Computed values

Task: estimate the DFT (r2SCAN) result for Ni5ScB2 (Immm).
Answer: volume 10.4 Å³/atom